First-principles data

Si(111):Cl (1 Cl on each outermost Si), recoil ejection of Si from the surface, Si kicked along the outward surface normal, bonded by 4 Si-Si bonds, 2.83 Å beneath the topmost atom, 1.15 nm² supercell, T = 0 K; r²SCAN molecular dynamics (remark: this method missed its lab check on differences between elements' cohesive energies; it passes close to another atom; from the kinematics of one elastic head-on hit from behind, so not a sputtering threshold); minimum He projectile energy E_min for the threshold recoil: 31.0 eV; minimum Ne projectile energy E_min for the threshold recoil: 13.9 eV; minimum Ar projectile energy E_min for the threshold recoil: 14.0 eV; minimum Kr projectile energy E_min for the threshold recoil: 18.0 eV; minimum Xe projectile energy E_min for the threshold recoil: 23.4 eV; critical electron-beam energy for recoil ejection: 151 keV
fluorinated bixbyite In2O3(111), with 10.1 F per nm², recoil ejection of O from the surface, O atom 2.36 Å below the topmost atom, with 4 O-In bonds to the surface, recoil along the outward surface normal, 1.78 nm² cell, 0 K; r²SCAN molecular dynamics (remark: not checked against measurements; from the kinematics of one elastic head-on hit from behind, so not a sputtering threshold); minimum He projectile energy E_min for the threshold recoil: 13.0 eV; minimum Ne projectile energy E_min for the threshold recoil: 8.41 eV; minimum Ar projectile energy E_min for the threshold recoil: 10.2 eV; minimum Kr projectile energy E_min for the threshold recoil: 15.4 eV; minimum Xe projectile energy E_min for the threshold recoil: 21.4 eV; critical electron-beam energy for recoil ejection: 57.3 keV
GaN(10-10) surface without adsorbates, recoil ejection of N from the surface, outward normal impulse on an outermost nitrogen atom bound to the surface via 3 gallium neighbors, 0.99 nm² simulation cell at 0 K; r²SCAN molecular dynamics (remark: not checked against measurements; a weaker kick sends it skimming sideways, and might free it in the end; from the kinematics of one elastic head-on hit from behind, so not a sputtering threshold); minimum He projectile energy E_min for the threshold recoil: 11.5 eV; minimum Ne projectile energy E_min for the threshold recoil: 8.23 eV; minimum Ar projectile energy E_min for the threshold recoil: 10.4 eV; minimum Kr projectile energy E_min for the threshold recoil: 16.2 eV; minimum Xe projectile energy E_min for the threshold recoil: 22.9 eV; critical electron-beam energy for recoil ejection: 48.5 keV
initially adsorbate-free W(110) slab with H added at an areal density of 3.5 nm⁻², recoil ejection of W from the surface, outward kick perpendicular to the surface on the W atom (10 W-W plus 1 W-H surface bonds, 1.06 Å below the top atom), 0.85 nm² supercell at 0 K; r²SCAN molecular dynamics (remark: this method missed its lab check on differences between elements' cohesive energies; the free atom's calculated spin isn't the real one's; it passes close to another atom; from the kinematics of one elastic head-on hit from behind, so not a sputtering threshold); minimum He projectile energy E_min for the threshold recoil: 129 eV; minimum Ne projectile energy E_min for the threshold recoil: 30.2 eV; minimum Ar projectile energy E_min for the threshold recoil: 18.4 eV; minimum Kr projectile energy E_min for the threshold recoil: 12.5 eV; minimum Xe projectile energy E_min for the threshold recoil: 11.1 eV; critical electron-beam energy for recoil ejection: 577 keV
(101) surface of α-cristobalite (SiO2) with 4.9 F nm⁻², recoil ejection of F from the surface, F recoil at polar 50° from the outward normal, random open azimuth, F outermost with 1 F-Si bond to the surface, 1.63 nm² slab cell, 0 K; r²SCAN molecular dynamics (remark: not checked against measurements; a weaker kick sends it skimming sideways, and might free it in the end; from the kinematics of one elastic head-on hit from behind, so not a sputtering threshold); minimum He projectile energy E_min for the threshold recoil: 15.1 eV; minimum Ne projectile energy E_min for the threshold recoil: 8.67 eV; minimum Ar projectile energy E_min for the threshold recoil: 9.91 eV; minimum Kr projectile energy E_min for the threshold recoil: 14.4 eV; minimum Xe projectile energy E_min for the threshold recoil: 19.6 eV; critical electron-beam energy for recoil ejection: 70.2 keV
rearranged form of fluorinated wurtzite ZnO(10-10), with F, recoil ejection of O from the surface, O recoil at polar 25° from the outward normal, random open azimuth, O 1.73 Å below the topmost atom with 3 bonds to surface Zn atoms, 1.34 nm² slab cell, 0 K; r²SCAN molecular dynamics (remark: not checked against measurements; from the kinematics of one elastic head-on hit from behind, so not a sputtering threshold); minimum He projectile energy E_min for the threshold recoil: 11.7 eV; minimum Ne projectile energy E_min for the threshold recoil: 7.57 eV; minimum Ar projectile energy E_min for the threshold recoil: 9.15 eV; minimum Kr projectile energy E_min for the threshold recoil: 13.9 eV; minimum Xe projectile energy E_min for the threshold recoil: 19.3 eV; critical electron-beam energy for recoil ejection: 51.8 keV
AlN(10-10) surface without adsorbates, recoil ejection of Al from the surface, Al recoil at polar 25° from the outward normal, random open azimuth, Al 0.21 Å below the topmost atom with 3 bonds to surface N atoms, 0.93 nm² slab cell, 0 K; r²SCAN molecular dynamics (remark: not checked against measurements; a weaker kick sends it skimming sideways, and might free it in the end; from the kinematics of one elastic head-on hit from behind, so not a sputtering threshold); minimum He projectile energy E_min for the threshold recoil: 33.6 eV; minimum Ne projectile energy E_min for the threshold recoil: 15.5 eV; minimum Ar projectile energy E_min for the threshold recoil: 15.7 eV; minimum Kr projectile energy E_min for the threshold recoil: 20.5 eV; minimum Xe projectile energy E_min for the threshold recoil: 26.8 eV; critical electron-beam energy for recoil ejection: 161 keV
initially adsorbate-free Mo(110) slab with N added at an areal density of 3.6 nm⁻², recoil ejection of Mo from the surface, outward kick perpendicular to the surface on the Mo atom (10 Mo-Mo plus 1 Mo-N surface bonds, 1.08 Å below the top atom), 0.84 nm² supercell at 0 K; r²SCAN molecular dynamics (remark: this method missed its lab check on differences between elements' cohesive energies; it probably has to squeeze past another atom; from the kinematics of one elastic head-on hit from behind, so not a sputtering threshold); minimum He projectile energy E_min for the threshold recoil: 72.8 eV; minimum Ne projectile energy E_min for the threshold recoil: 19.5 eV; minimum Ar projectile energy E_min for the threshold recoil: 13.5 eV; minimum Kr projectile energy E_min for the threshold recoil: 11.2 eV; minimum Xe projectile energy E_min for the threshold recoil: 11.5 eV; critical electron-beam energy for recoil ejection: 361 keV
(0001) surface of 4H-SiC with every top-layer Si capped by a single H, recoil ejection of H from the surface, T = 0 K, cell area A = 0.98 nm², outward recoil ⊥ surface, outermost H bound to 1 surface Si; r²SCAN molecular dynamics (remark: not checked against measurements; from the kinematics of one elastic head-on hit from behind, so not a sputtering threshold); minimum He projectile energy E_min for the threshold recoil: 6.17 eV; minimum Ne projectile energy E_min for the threshold recoil: 21.9 eV; minimum Ar projectile energy E_min for the threshold recoil: 41.3 eV; minimum Kr projectile energy E_min for the threshold recoil: 84.5 eV; minimum Xe projectile energy E_min for the threshold recoil: 131 eV; critical electron-beam energy for recoil ejection: 1.82 keV
clean amorphous InGaZnO4 after addition of HF at 6.0 nm⁻², recoil ejection of F from the surface, out-of-plane outward kick to F, surface bonds 1 F-Zn and 1 F-In, 0.38 Å below the highest atom, 1.16 nm² cell, T 0 K; r²SCAN molecular dynamics (remark: not checked against measurements; the fragment may still share charge with the slab where its flight was stopped; a learned potential made the glass; from the kinematics of one elastic head-on hit from behind, so not a sputtering threshold); minimum He projectile energy E_min for the threshold recoil: 10.4 eV; minimum Ne projectile energy E_min for the threshold recoil: 6.01 eV; minimum Ar projectile energy E_min for the threshold recoil: 6.88 eV; minimum Kr projectile energy E_min for the threshold recoil: 9.97 eV; minimum Xe projectile energy E_min for the threshold recoil: 13.6 eV; critical electron-beam energy for recoil ejection: 49.6 keV